## tetragonal ZrTiMoRh intermetallic (space group P4mm)
r²SCAN results
Vzz at the Rh nucleus: -5.92 ×10²¹ V/m²
EFG asymmetry parameter η at the Rh site: 0.00

## tetragonal silver bismuth copper fluoride AgBiCu2F8 (space group I422)
r²SCAN results
magnetic moment: 0.0 μB/atom

## tetragonal sodium osmium fluoride NaOsF8 (space group P4/nmm)
r2SCAN shifted to the HSE06 gap results
static index of refraction (electronic only): 1.75
high-frequency dielectric constant: 3.07
refractive index n (λ = 589 nm): 1.80
optical anisotropy Δn in the long-wavelength limit: 0.040
589 nm birefringence: 0.016
constringence: 15

## rhombohedral KIn3Cr2O8(OH)6 (space group R-3m)
r2SCAN+SOC results
spin-splitting energy ΔE (VB): 0.00 meV
valence-band spin-splitting coefficient α: 0.00 eV Å
conduction-band spin splitting: 0.00 meV
conduction-band spin-splitting coefficient α: 0.00 eV Å

## tetragonal ScZrPdIn intermetallic (space group P4mm)
r²SCAN results
imaginary part of the dielectric constant due to interband transitions at 0.5 eV: 50
imaginary part of the dielectric constant due to interband transitions at 0.75 eV: 39
imaginary part of the dielectric constant due to interband transitions at 1 eV: 34
imaginary part of the dielectric constant due to interband transitions at 1.25 eV: 21
imaginary part of the dielectric constant due to interband transitions at 1.5 eV: 19
imaginary part of the dielectric constant due to interband transitions at 2 eV: 19

## triclinic AgS3Br (space group P-1)
r2SCAN+rVV10 results
ΔHf: -0.1 eV atom⁻¹

## La6Sb2As3Se (space group C2/m)
r2SCAN+rVV10 results
nearest-neighbour bond length d(La–As): 3.06 angstrom
nearest-neighbour bond length d(La–Se): 3.17 angstrom
nearest-neighbour bond length d(La–Sb): 3.19 angstrom

## Sc4SbTe4 (space group C2/m)
r2SCAN+rVV10 results
reflectance (λ = 450 nm): 38 %
reflectance (λ = 550 nm): 37 %
reflectance (λ = 633 nm): 37 %
reflectance (λ = 650 nm): 37 %

## orthorhombic Rh5GeB2 (space group Immm)
r²SCAN results
occupation n_2p per B atom: 2.3
band center ε_2p − EF of occupied B states: -4.69 eV

## monoclinic strontium cobalt molybdenum oxide Sr2CoMoO6 (space group P2_1/c)
HSE06 results
theoretical E_gap: 2.6 eV

## hexagonal Tl2ZrSi3O9 (space group P6_3/m)
r²SCAN results
nearest-neighbour bond length d(Si–O): 1.60 angstrom
nearest-neighbour bond length d(Zr–O): 2.09 angstrom
nearest-neighbour bond length d(Tl–O): 2.89 angstrom

## orthorhombic lanthanum copper nitride La2CuN (space group Cmcm)
r²SCAN results
nearest-neighbour bond length d(La–N): 2.58 angstrom
Cu–Cu nearest-neighbor distance: 2.84 angstrom

## tetragonal NpIr2B2C (space group I4/mmm)
r²SCAN results
average QTAIM atomic volume of Np: 18.4 Å³
average QTAIM atomic volume of Ir: 17.2 Å³
average QTAIM atomic volume of B: 4.8 Å³
average QTAIM atomic volume of C: 13.5 Å³

## Na4CeO4 (space group C2/m)
r²SCAN results
energy offset between the first and second valence bands: 0.22 eV

## SnVF5 (space group Immm)
r2SCAN+U results
absolute local spin moment on V including SOC: 1.52 μ_B

## monoclinic nickel rhodium telluride NiRhTe4 (space group C2/m)
r2SCAN+rVV10 results
cell volume per atom: 23 Å3/atom

## Hf2ZrNi4Sb4 (space group I-42m)
r²SCAN results
shear modulus: 70.8 GPa
E-modulus: 178 GPa
Poisson ratio: 0.25
ρ_calc: 8.88 g cm⁻³
inverse volume compressibility: 120 GPa
universal anisotropic index: 0.02

## Y10RuIn3 (space group P63/mmc)
r²SCAN results
resistivity–mean free path product along the worst axis: 77.3 ×10⁻¹⁶ Ω m²

## orthorhombic Ba2Ag5GaAl4 intermetallic (space group Amm2)
r²SCAN results
remark: metallic, and in good metals electrons carry most of the heat
B/G ratio: 1.80
longitudinal sound velocity vL: 4.13 km/s
shear sound velocity: 2.33 km/s
average elastic wave velocity vm: 2.59 km/s
Debye temperature θD: 275 K
minimum lattice thermal conductivity κ_min: 0.62 W m-1 K-1

## trigonal Cs2RbSb2Br9 (space group P-3m1)
r2SCAN+rVV10 results
cell volume per atom: 36 Å3/atom

## orthorhombic europium mercury tin sulfide EuHgSnS4 (space group Ama2)
r2SCAN+rVV10 results
stiffness matrix element C44: 22.8 GPa
stiffness matrix element C55: 19.2 GPa
stiffness matrix element C66: 15.3 GPa

## orthorhombic Ca3Pt3Al intermetallic (space group Cmcm)
r²SCAN results
unscreened Drude plasma energy: 3.53 eV
lowest principal unscreened plasma frequency: 2.54 eV
position of the lowest plasmon resonance: 10.30 eV
LSPR quality factor −ε′/ε″ (λ = 633 nm): 0.77
solar absorptance of an opaque sample: 40 %
daylight transmission at 10 nm thickness: 50 %

## tetragonal MgNiRh4In2 intermetallic (space group P4/mmm)
r²SCAN results
Ni atomic magnetic moment μ(Ni): 1.18 μ_B
Rh atomic magnetic moment μ(Rh): 0.35 μ_B

## orthorhombic yttrium gold aluminum silicide Y2Au3Al4Si2 (space group Cmmm)
r²SCAN results
resistivity–mean free path product along the worst axis: 35.6 ×10⁻¹⁶ Ω m²